First-principles data

Ca2Cu6Pt7AuO24 (space group P-1) / r²SCAN+U / average sound velocity vm: 3.23 km s⁻¹ / fastest elastic wave speed in any crystal direction: 6.39 km s⁻¹ / minimum sound velocity over all directions: 2.52 km s⁻¹ / polycrystalline specific acoustic impedance ρv_L: 54.7 MRayl / amorphous limit of the lattice thermal conductivity at 300 K from the Cahill model: 1.14 W/m-K
Ca2Sn3GeP4 (space group R-3m) / r²SCAN / average sound velocity vm: 3.10 km s⁻¹ / fastest elastic wave speed in any crystal direction: 5.68 km s⁻¹ / minimum sound velocity over all directions: 2.37 km s⁻¹ / polycrystalline specific acoustic impedance ρv_L: 20.9 MRayl / amorphous limit of the lattice thermal conductivity at 300 K from the Cahill model: 0.66 W/m-K
Bi2CuO4 (space group P4/ncc) / r²SCAN+U / average sound velocity vm: 1.95 km s⁻¹ / fastest elastic wave speed in any crystal direction: 4.02 km s⁻¹ / minimum sound velocity over all directions: 1.44 km s⁻¹ / polycrystalline specific acoustic impedance ρv_L: 29.0 MRayl / amorphous limit of the lattice thermal conductivity at 300 K from the Cahill model: 0.61 W/m-K
Sn3VMo3SbO16 (space group P2_1/m) / r²SCAN / average sound velocity vm: 2.06 km s⁻¹ / fastest elastic wave speed in any crystal direction: 3.98 km s⁻¹ / minimum sound velocity over all directions: 1.57 km s⁻¹ / polycrystalline specific acoustic impedance ρv_L: 13.2 MRayl / amorphous limit of the lattice thermal conductivity at 300 K from the Cahill model: 0.55 W/m-K
Zr6GeTa2O18 (space group C2/c) / r²SCAN / average sound velocity vm: 3.86 km s⁻¹ / fastest elastic wave speed in any crystal direction: 7.11 km s⁻¹ / minimum sound velocity over all directions: 2.97 km s⁻¹ / polycrystalline specific acoustic impedance ρv_L: 41.9 MRayl / amorphous limit of the lattice thermal conductivity at 300 K from the Cahill model: 1.18 W/m-K
RbHf3TiN5 (space group P2_1/m) / r²SCAN / average sound velocity vm: 3.63 km s⁻¹ / fastest elastic wave speed in any crystal direction: 6.45 km s⁻¹ / minimum sound velocity over all directions: 2.67 km s⁻¹ / polycrystalline specific acoustic impedance ρv_L: 54.8 MRayl / amorphous limit of the lattice thermal conductivity at 300 K from the Cahill model: 1.08 W/m-K
KTl3Zn2B4O10 (space group P-1) / r²SCAN / average sound velocity vm: 1.23 km s⁻¹ / fastest elastic wave speed in any crystal direction: 3.95 km s⁻¹ / minimum sound velocity over all directions: 0.55 km s⁻¹ / polycrystalline specific acoustic impedance ρv_L: 13.6 MRayl / amorphous limit of the lattice thermal conductivity at 300 K from the Cahill model: 0.43 W/m-K
LiCaLaWO6 (space group Pc) / r²SCAN / average sound velocity vm: 3.17 km s⁻¹ / fastest elastic wave speed in any crystal direction: 5.70 km s⁻¹ / minimum sound velocity over all directions: 2.31 km s⁻¹ / polycrystalline specific acoustic impedance ρv_L: 33.0 MRayl / amorphous limit of the lattice thermal conductivity at 300 K from the Cahill model: 1.02 W/m-K